compound	symmetry	system	expt.	theory	remark	net spin moment [μB/atom]
V3CrCdO10	C2/m, monoclinic	-	-	PBE+U	-	0.2
MnTiZn2O6	P4/mmm, tetragonal	-	-	DFT (LDA)	not the ground state	0.3
NiCu9	P-6m2	+1% uniaxial strain along [11-20]	-	DFT-PBEsol	-	0.0
SnRuPb2O6	P4/mmm, tetragonal	-	-	DFT-r2SCAN	-	0.2
CuAg2Co3	P3m1, trigonal	-	-	DFT-PBEsol	-	0.8
VLaCsO4	P4/nmm, tetragonal	-	-	DFT-r2SCAN	-	0.0
WVS3Te	P3m1, trigonal	on the lattice of TaWS3Te	-	DFT-PBE	-	0.1
V2HF	P-4m2, tetragonal	on the lattice of Ti2HF	-	DFT-PBE	-	0.7
Ni5Sc	P6/mmm, hexagonal	-0.8% uniaxial strain along [0001]	-	DFT-PBEsol	-	0.3
YFe2O4	C2	-	-	DFT-r2SCAN	-	0.0
FeSrO2	P4/mmm, tetragonal	+2.4% biaxial strain in the (001) plane	-	DFT-PBE	-	0.8
VHfO4	P-4m2, tetragonal	-	-	DFT (LDA)	-	0.2
L21 InMnNi2	-	-	saturation moment per atom = 1.1 μB	DFT-PBEsol	-	1.1
MnFeB8	P2/m, monoclinic	-	-	DFT (LDA)	-	0.0
Ni2Hf	Fd-3m, cubic	on the lattice of HfZn2	-	AM05	-	0.0
Ca2CrNbO6	P21/m	-	-	DFT-r2SCAN	-	0.0
MnCuSeTe	Fmm2, orthorhombic	-	-	DFT (LDA)	not the ground state	0.0
FeCaOS	Cmc21, orthorhombic	at 8 GPa	-	DFT-PBE	-	0.0
Pd2Co5	C2/m, monoclinic	-	-	LDA (VWN)	-	1.3
Zn5Mn3O8	Cm, monoclinic	-	-	PBE+U	-	0.3
FeSb	Cmcm	-	-	LAK	-	0.0
V5AgO8	Pmna, orthorhombic	-	-	DFT-r2SCAN	-	0.7
FeTl2LiF6	Fm-3m, cubic	-	-	PBE+U	-	0.0
Ni2Te2O9	Fdd2, orthorhombic	-	-	DFT-r2SCAN	-	0.2